{"formula": "substitutional Hf at a site 5.2 Å below the Mo(111) surface", "xc": "BEEF-vdW on rescaled rev-vdW-DF2 geometries", "remark": "the same calculation in rev-vdW-DF2 missed its lab check on pure metals", "E_sub (Hf replacing Mo, solid Hf and Mo as references) [eV]": -0.13}
{"formula": "bare Rh(111)", "case": "ordered monolayer of the carboxylic acid C12H24O2 (R-COOH → RCOO* + ½ H2, R = undecyl), 4.02 molecules per nm², 1 per cell", "xc": "BEEF-vdW on rev-vdW-DF2 geometries", "remark": "this kind of calculation missed its lab check; such changes were mostly too negative", "change in work function after coating (Δφ) [eV]": -1.28}
{"formula": "ordered Hf0.5Zr0.5O2", "sg": "Pc", "case": "substitutional platinum on the hafnium site (Pt(Hf)), polar orthorhombic phase, Hf and Zr in alternate (001) planes, charge +1, spin 1/2, about C1 symmetry, nucleus: O with 1 Pt at 1.92 Å, 1 Zr at 2.38 Å and 1 Hf at 2.43 Å, with the most spin", "xc": "hybrid DFT (HSE06)", "¹⁷O HFC principal value Aii (lowest in magnitude) [MHz]": 44.5, "¹⁷O HFC principal value Aii (second largest in magnitude) [MHz]": 48.2, "¹⁷O A-tensor eigenvalue of largest magnitude [MHz]": -237, "core contribution to the ¹⁷O Fermi contact term [MHz]": 82.5}
{"formula": "hydroxylated α-Al2O3(0001), with 15.3 bridging OH per nm²", "case": "band of the O-H stretch of OH bonded to two Al (the lower in wavenumber of 2 such; one mode per cell) at the reacting site before the step O-H* + Si(nPr)Cl3 → O-Si(nPr)Cl2* + HCl, 1.4 nm² cell", "xc": "DFT (PBEsol)", "average interatomic distance in the bonds that stretch [Å]": 0.973}
{"formula": "amorphous gallium zinc oxide with an atomic Ga:Zn ratio of 1:1", "case": "O atom (bonded to 2 Ga and 1 Zn; 3.23 Å from the defect) at interstitial H (charge +1; as a hydroxyl; nearest metals Ga at 2.4 Å, Zn at 2.6 Å, Ga at 2.7 Å, Zn at 2.9 Å and Ga at 3.1 Å)", "xc": "DFT (r2SCAN)", "remark": "not checked against measurements; a learned potential made the glass; without the cell's charged background, about 0.2 eV higher per unit of positive charge; with the core hole its sign may differ", "O 1s binding energy shift without final-state effects, relative to the O average in the defect-free film [eV]": 0.15, "initial-state chemical shift of the O 1s XPS binding energy from the same atom's defect-free value [eV]": 0.03}
{"formula": "gaseous MoO2Cl(NEtMe)", "case": "name: chloro(ethylmethylamido)dioxomolybdenum", "xc": "binary-encounter-Bethe (BEB) theory on G0W0 levels//ωB97X-D3(BJ)", "remark": "not checked against measurements", "σ_ion (total, electron impact, 10 eV) [Å²]": 0.0215, "σ_ion (total, electron impact, 12 eV) [Å²]": 0.379, "σ_ion (total, electron impact, 15 eV) [Å²]": 2.26, "σ_ion (total, electron impact, 20 eV) [Å²]": 6.91, "σ_ion (total, electron impact, 30 eV) [Å²]": 13.8, "σ_ion (total, electron impact, 50 eV) [Å²]": 19.8}
{"formula": "Ti2N", "sg": "P42/mnm", "case": "Y migration by the vacancy mechanism, on Ti's site, paired with a vacancy of Ti, rich limits set by the pure elements or spontaneous vacancies, ignoring other compounds", "xc": "RPBE on r2SCAN geometries", "remark": "the same calculation in r2SCAN missed its lab check; diffusion in real samples may be far faster", "activation energy for diffusion including vacancy formation in the titanium-rich limit [eV]": 5.42, "activation energy for diffusion including vacancy formation in the nitrogen-rich limit [eV]": 3.65}
{"formula": "hydrolysis of the Ge–O bond in the SiGe cluster model Ge(SiH3)3-OH by H2O in aqueous solution", "case": "3 additional explicit water molecules, pure water, direct pathway without an adduct", "xc": "ωB97M-V/C-PCM//B3LYP-D4", "remark": "this method missed its lab check", "G(reactant complex) − G(separated reactants) at 25 °C [kJ/mol]": 15.5, "G(TS) − G(separated reactants) at 25 °C for forming Ge-O, breaking Ge-O and transferring 4 H [kJ/mol]": 109.0, "relative free energy of the product complex (PC) at 25 °C, with the sum of the isolated reactants set to zero [kJ/mol]": 13.2}
{"formula": "the gas-phase dissociation TiPh(OMe)3 → Ti(OMe)3 + Ph", "xc": "B2GP-PLYP-D3(BJ)//ωB97X-D3(BJ)", "remark": "not checked against measurements", "bond dissociation energy D_0 [eV]": 3.06}
{"formula": "wurtzite AlN", "sg": "P63mc", "case": "Li on Al's site, net spin 1 μB at charge -1 and 0 μB at charge -2", "xc": "DFT (r2SCAN)", "remark": "such values missed their lab check", "photoluminescence linewidth at 0 K for recombination of a conduction-band electron with the defect in charge state -1 [eV]": 0.58, "luminescence band width at 0 K for capture of a hole by the defect with charge -2 [eV]": 0.40}
{"formula": "MoP", "sg": "P-6m2", "case": "Ag dissolved, Δμi ≤ 0 and vacancy E_f ≥ 0 as the only bounds on the rich limits, no limits from other compounds", "xc": "PBEsol on r2SCAN geometries", "remark": "not checked against measurements", "activation energy for interstitial diffusion at equilibrium under Mo-rich conditions, referenced to the most stable site [eV]": 5.66, "activation energy for interstitial diffusion at equilibrium under P-rich conditions, referenced to the most stable site [eV]": 6.37}
{"formula": "intermediate in the aqueous cleavage of the Si-H bond of SiH(SiH3)(OH)-H (a cluster model of silicon) by F⁻", "case": "3 further explicit waters, etchant at 1 mol/L, associative path; at this point: adduct", "xc": "B3LYP-D4/C-PCM", "interatomic distance r(Si-H) for the bond to the departing group [Å]": 1.485, "d(Si–F) of the new bond [Å]": 1.884, "angle of the new bond relative to the bond to the leaving group [degrees]": 86}
{"formula": "ZrSiO4", "sg": "I41/amd", "case": "F on O's site next to a vacancy of Zr, charge -1, atom: F with 1 Si at 1.62 Å and 1 Zr at 2.45 Å, part of the defect", "xc": "DFT (r2SCAN)", "F Bader charge q (ground state) [e]": -0.84}
{"formula": "H_i near the SiO2/Si0.5Ge0.5(001) interface, Si0.5Ge0.5 strained to Si", "case": "1.1 Å into the amorphous SiO2 from interface 2, bonded to 1 O at charge +1, bonded to 1 Si at charge -1, Fermi level at the VBM of Si0.5Ge0.5, against H2 molecules", "xc": "DFT (r2SCAN)", "remark": "one site in one model; not checked against measurements", "E_form(q = +1) [eV]": 1.16, "E_form(q = -1) [eV]": 1.14}
{"formula": "nitrogen vacancy with an added hydrogen atom near the interface of SiO2 deposited on the polar faces of GaN", "case": "1.3 Å from the SiO2/Ga-face GaN(0001) interface (interface 1), on the GaN side", "xc": "HISS", "remark": "one site in one model; includes a wider rearrangement of the stack; its depth differs with its charge; the same calculation in HSE06 missed its lab check", "ε(+2/0) − E_VBM, GaN [eV]": 2.48}
{"formula": "stibnite Sb2S3", "sg": "Pnma", "case": "interstitial Ru, in the growth that favours it most, with chemical potentials relative to the elements of -1.16 eV for Ru", "xc": "r2SCAN+rVV10 with HSE06 band edges", "remark": "a lower state may be missing; an unsure finite-size correction; not checked against measurements", "formation energy at the VBM for charge state +6 [eV]": -1.02}